DFT results

tetragonal La4YCu5 intermetallic (P4/mmm) | DFT-PBEsol | atomic volume 22.4 Å³ per atom